Within r2SCAN+D3(BJ)+SOC, Cd substituting for Cu in SrPt2CuGa (I-4m2) (1 in 5) is found to have a density of states within about 0.4 eV of the Fermi level of 0.418 states/eV per atom.